Calculated properties

Within PET-OMat-S (machine-learned potential), AuCuZn4 (C2/m) (remark: without LO-TO splitting) is found to have a highest Γ-point phonon frequency of 196 cm-1.

Within DFT (PBEsol), MgSrAu2Zn2 (P-3m1) (remark: without LO-TO splitting) is found to have a highest Γ-point phonon frequency of 224 cm-1.

Within PET-OMat-S (machine-learned potential), MnP-type platinum monogermanide (Pnma) (remark: without LO-TO splitting) is found to have a highest Γ-point phonon frequency of 239 cm-1.

HgZn3Se2Te2 (P3m1) (+1.5% uniaxial strain along [11-20]) was studied in Stillinger-Weber (force field) (remark: without LO-TO splitting), where its highest Γ-point phonon frequency equals 315 cm-1.

Within MACE-MPA-0 (machine-learned potential), MgLa3Y2 (P4/mmm) (-1.5% axial strain in the [110] direction) (remark: without LO-TO splitting) is found to have a highest Γ-point phonon frequency of 185 cm-1.

W3MoSe2Te6 (P3m1) (-1.2% uniaxial strain along [1-100]) was studied in rVV10 (remark: without LO-TO splitting), where its highest Γ-point phonon frequency equals 276 cm-1.

Within DFT (PBEsol), Sr2Au2ZnSi5 (Amm2) (+0.5% axial strain in the [100] direction) (remark: without LO-TO splitting) is found to have a highest Γ-point phonon frequency of 350 cm-1.

Within rVV10, titanium(IV) selenide (P63mc) (under biaxial strain of -1.6% in the (0001) plane) (remark: without LO-TO splitting) is found to have a highest Γ-point phonon frequency of 301 cm-1.

Within EAM (force field), Cu3Ag (P-6m2) (remark: without LO-TO splitting) is found to have a highest Γ-point phonon frequency of 239 cm-1.

LiBiOSe (P4/nmm) (under biaxial strain of -1.5% in the (001) plane) was studied in DFT (r2SCAN) (remark: without LO-TO splitting), where its highest Γ-point phonon frequency equals 488 cm-1.

hexagonal calcium dihydride (unrelaxed symmetry: Cmcm) was studied in DFT (PBEsol) (remark: without LO-TO splitting), where its highest Γ-point phonon frequency equals 1152 cm-1.

TaNb2 (Cmcm) was studied in DFT (r2SCAN) (remark: without LO-TO splitting), where its highest Γ-point phonon frequency equals 202 cm-1.